r²SCAN+rVV10 run on glassy HfF4, reaction Hf* + 4 F* + TMEDA(g) → Hf vacancy + HfF4(TMEDA)(g) (TMEDA = tetramethylethylenediamine) at a top Hf atom (originally bonded to 6 F), 1.39 nm² cell (remark: not checked against measurements; one site of one small amorphous model) finished: overall reaction energy per atom removed = 0.83 eV
r²SCAN+rVV10 run on bulk YF3 (Pnma), etch reaction YF3(s) + 2 C2H6(g) → YF(C2H5)2(g) + 2 HF(g) finished: overall reaction energy per atom removed = 10.23 eV
ωB97M-V//r²SCAN+rVV10 run on β-ZrF4(-111) slab, reaction Zr* + 4 F* + 2 CH3OH(g) → Zr vacancy + ZrF2(OCH3)2(g) + 2 HF(g) at a top Zr atom (originally bonded to 6 F), 1.80 nm² cell (remark: r2SCAN+rVV10 missed its lab check on which materials etch) finished: overall reaction energy per atom removed = 3.53 eV
ωB97M-V//r²SCAN+rVV10 run on fluorinated rutile SnO2(110) (9.3 F/nm²), reaction Sn* + 4 F* + 3 Sn(acac)2(g) → Sn vacancy + SnF(acac)3(g) + 3 SnF(acac)(g) at a top Sn atom (originally bonded to 5 O and 1 F), 1.29 nm² cell (remark: r2SCAN+rVV10 missed its lab check on which materials etch; sensitive to the slab's thickness) finished: overall reaction energy per atom removed = 5.09 eV
HSE06-D3(BJ)//r²SCAN+rVV10 run on bare anatase TiO2(101) surface, reaction Ti* + 4 Hhfac(g) → Ti vacancy holding 4 H + Ti(hfac)4(g) at a top Ti atom (originally bonded to 5 O), 1.55 nm² cell (remark: r2SCAN+rVV10 missed its lab check on which materials etch) finished: overall reaction energy per atom removed = -0.72 eV
HSE06-D3(BJ)//r²SCAN+rVV10 run on amorphous Al2O3 surface with an F coverage of 7.2 nm⁻², reaction Al* + 3 F* + PMe3(g) → Al vacancy + AlF3(PMe3)(g) at a top Al atom (originally bonded to 2 O and 2 F), 1.11 nm² cell (remark: not checked against measurements; one patch of a glass that a learned potential made; the surface is metastable, as it has a lower form) finished: overall reaction energy per atom removed = 1.54 eV
HSE06-D3(BJ)//r²SCAN+rVV10 run on fluorinated β-Ga2O3(010) with 11.6 F/nm², reaction Ga* + 3 F* + Al(CH3)3(g) → Ga vacancy + GaF2(CH3)(g) + AlF(CH3)2(g) at a top Ga atom (originally bonded to 3 F and 2 O), 1.37 nm² cell (remark: r2SCAN+rVV10 missed its lab check on which materials etch; the surface is metastable, as it has a lower form) finished: overall reaction energy per atom removed = 2.77 eV
HSE06-D3(BJ)//r²SCAN+rVV10 run on pristine hexagonal La2O3(0001), reaction La* + 3 Hacac(g) → La vacancy holding 3 H + La(acac)3(g) at a top La atom (originally bonded to 6 O), 1.20 nm² cell (remark: r2SCAN+rVV10 missed its lab check on which materials etch) finished: overall reaction energy per atom removed = -1.73 eV
ωB97M-V//r²SCAN+rVV10 run on bulk ZnCl2 (Pna21), etch reaction ZnCl2(s) + 2 CO(g) → ZnCl2(CO)2(g) (remark: only r2SCAN+rVV10 has a lab check's verdict) finished: overall reaction energy per atom removed = 1.29 eV
r²SCAN+rVV10 run on GaF3(01-12) at its fivefold site, reaction Ga* + 3 F* + 3 HI(g) → Ga vacancy + GaI3(g) + 3 HF(g) at a top Ga atom (originally bonded to 5 F), 2.01 nm² cell (remark: this method missed its lab check on which materials etch) finished: overall reaction energy per atom removed = 3.03 eV
r²SCAN+rVV10 run on α-AlF3 (01-12) surface with one additional AlF3 unit on it, reaction Al* + 3 F* + 2 SiCl4(g) → AlFCl2(g) + 2 SiFCl3(g) at the added Al atom (originally bonded to 5 F), 1.92 nm² cell (remark: this method missed its lab check on which materials etch) finished: overall reaction energy per atom removed = 2.86 eV
ωB97M-V//r²SCAN+rVV10 run on fluorinated monoclinic ZrO2(-111), with 18.0 F per nm², reaction Zr* + 4 F* + 2 CO(g) → Zr vacancy + ZrF4(CO)2(g) at a top Zr atom (originally bonded to already come out onto the surface, 6.4 Å from its site, and has 6 F), in a rebuilt form of the surface, 1.33 nm² cell (remark: not checked against measurements; the surface has many rebuilt forms, and lower ones may exist; the surface is metastable, as it has a lower form) finished: overall reaction energy per atom removed = 1.99 eV
rev-vdW-DF2//r²SCAN+rVV10 run on ZnO(10-10) (wurtzite, P6_3mc, bare surface), reaction Zn* + 2 HCl(g) + en(g) → Zn vacancy holding 2 H + ZnCl2(en)(g) (en = ethylenediamine) at a top Zn atom (originally bonded to 3 O), 1.34 nm² cell (remark: not checked against measurements) finished: overall reaction energy per atom removed = -2.76 eV
rev-vdW-DF2//r²SCAN+rVV10 run on (100)-oriented NiO with a clean surface, reaction Ni* + 2 HCl(g) + 2 NMe3(g) → Ni vacancy holding 2 H + NiCl2(NMe3)2(g) at a top Ni atom (originally bonded to 5 O), 1.38 nm² cell (remark: not checked against measurements) finished: overall reaction energy per atom removed = -1.97 eV
r²SCAN+rVV10 run on solid LiF (Fm-3m), etch reaction LiF(s) + CO(g) → LiF(CO)(g) finished: overall reaction energy per atom removed = 2.62 eV
rev-vdW-DF2//r²SCAN+rVV10 run on solid CuCl2 (C2/m), etch reaction CuCl2(s) + 2 CH3CN(g) → CuCl2(CH3CN)2(g) (remark: only r2SCAN+rVV10 has a lab check's verdict) finished: overall reaction energy per atom removed = 0.48 eV
ωB97M-V//r²SCAN+rVV10 run on amorphous HfO2 with 6.7 F per nm², reaction Hf* + 4 F* + 2 NH3(g) → Hf vacancy + HfF4(NH3)2(g) at a top Hf atom (originally bonded to 5 F and 1 O), 1.19 nm² cell (remark: not checked against measurements; one patch of a glass that a learned potential made; the surface is metastable, as it has a lower form) finished: overall reaction energy per atom removed = 2.46 eV
rev-vdW-DF2//r²SCAN+rVV10 run on bulk Cu (Fm-3m), etch reaction Cu(s) + HCl(g) + CNCH3(g) → CuCl(CNCH3)(g) + 0.5 H2(g) (remark: only r2SCAN+rVV10 has a lab check's verdict) finished: overall reaction energy per atom removed = -0.45 eV
rev-vdW-DF2//r²SCAN+rVV10 run on solid MgO (Fm-3m), etch reaction MgO(s) + 2 HCl(g) + 2 NH3(g) → MgCl2(NH3)2(g) + H2O(g) (remark: only r2SCAN+rVV10 has a lab check's verdict) finished: overall reaction energy per atom removed = -0.92 eV
ωB97M-V//r²SCAN+rVV10 run on solid CoCl2 (R-3m), etch reaction CoCl2(s) + 2 NMe3(g) → CoCl2(NMe3)2(g) (remark: only r2SCAN+rVV10 has a lab check's verdict) finished: overall reaction energy per atom removed = -0.33 eV
ωB97M-V//r²SCAN+rVV10 run on solid MgCl2 (R-3m), etch reaction MgCl2(s) + HI(g) → MgClI(g) + HCl(g) (remark: only r2SCAN+rVV10 has a lab check's verdict) finished: overall reaction energy per atom removed = 2.64 eV
RPBE//r²SCAN+rVV10 run on β-ZrF4(100) slab, reaction Zr* + 4 F* + 3 HI(g) → Zr vacancy + ZrFI3(g) + 3 HF(g) at a top Zr atom (originally bonded to 6 F), 1.54 nm² cell (remark: r2SCAN+rVV10 missed its lab check on which materials etch) finished: overall reaction energy per atom removed = 1.72 eV
RPBE//r²SCAN+rVV10 run on solid CaF2 (Fm-3m), etch reaction CaF2(s) + Hacac(g) → CaF(acac)(g) + HF(g) (remark: only r2SCAN+rVV10 has a lab check's verdict) finished: overall reaction energy per atom removed = 2.73 eV
HSE06-D3(BJ)//r²SCAN+rVV10 run on fluorinated bixbyite In2O3(111), with 3.4 F per nm², reaction In* + 3 F* + 2 SiBr4(g) → In vacancy + InFBr2(g) + 2 SiFBr3(g) at a top In atom (originally bonded to 3 O and 3 F), 1.78 nm² cell (remark: r2SCAN+rVV10 missed its lab check on which materials etch) finished: overall reaction energy per atom removed = 3.45 eV
r²SCAN+rVV10 run on SnF4(001) slab, reaction Sn* + 4 F* + 4 HCl(g) → Sn vacancy + SnCl4(g) + 4 HF(g) at a top Sn atom (originally bonded to 6 F), 1.65 nm² cell (remark: this method missed its lab check on which materials etch) finished: overall reaction energy per atom removed = 3.10 eV
rev-vdW-DF2//r²SCAN+rVV10 run on NiCl2(10-14) plus one NiCl2 unit, reaction Ni* + 2 Cl* + 2 PMe3(g) → NiCl2(PMe3)2(g) at the added Ni atom (originally bonded to 4 Cl), 1.44 nm² cell (remark: not checked against measurements; another spin state is close in energy) finished: overall reaction energy per atom removed = -2.42 eV
rev-vdW-DF2//r²SCAN+rVV10 run on solid CdF2 (Fm-3m), etch reaction CdF2(s) + HCl(g) → CdFCl(g) + HF(g) (remark: only r2SCAN+rVV10 has a lab check's verdict) finished: overall reaction energy per atom removed = 1.74 eV
rev-vdW-DF2//r²SCAN+rVV10 run on LaF3(0001), reaction La* + 3 F* + THF(g) → La vacancy + LaF3(THF)(g) at a top La atom (originally bonded to 9 F), 1.33 nm² cell (remark: not checked against measurements) finished: overall reaction energy per atom removed = 4.35 eV
HSE06-D3(BJ)//r²SCAN+rVV10 run on solid MgF2 (P42/mnm), etch reaction MgF2(s) + 2 PMe3(g) → MgF2(PMe3)2(g) (remark: only r2SCAN+rVV10 has a lab check's verdict) finished: overall reaction energy per atom removed = 2.25 eV
rev-vdW-DF2//r²SCAN+rVV10 run on solid ScF3 (Pm-3m), etch reaction ScF3(s) + TMEDA(g) → ScF3(TMEDA)(g) (TMEDA = tetramethylethylenediamine) (remark: only r2SCAN+rVV10 has a lab check's verdict) finished: overall reaction energy per atom removed = 1.11 eV
rev-vdW-DF2//r²SCAN+rVV10 run on InF3(01-12) slab, reaction In* + 3 F* + 3 HNMe2(g) → In vacancy + In(NMe2)3(g) + 3 HF(g) at a top In atom (originally bonded to 6 F), 1.17 nm² cell (remark: r2SCAN+rVV10 missed its lab check on which materials etch) finished: overall reaction energy per atom removed = 5.91 eV
RPBE//r²SCAN+rVV10 run on β-PbF2(111) slab, reaction Pb* + 2 F* + Sn(acac)2(g) → Pb vacancy + PbF(acac)(g) + SnF(acac)(g) at a top Pb atom (originally bonded to 7 F), 1.35 nm² cell (remark: r2SCAN+rVV10 missed its lab check on which materials etch; the vacancy's form may be peculiar to r2SCAN+rVV10) finished: overall reaction energy per atom removed = 2.25 eV